compound, space group, system, functional, remark, CBM depth below vacuum [eV], observed
zirconia, #137, "(100) surface, 5.4 Å film", HSE03, -, 1.90, ZrO2 (phase not stated): electron affinity = 2.5 eV
InGaTeSe, -, 2D form, DFT (r2SCAN), doubtful, 4.18, -
Mo2S3Se, P2/m, "sheet, 2 layers", HSE06@PBE, -, 4.09, -
Cd2Zn2Se3Te, Cm, "(010) surface, 8.4 Å film", PBE0@PBE, -, 3.34, -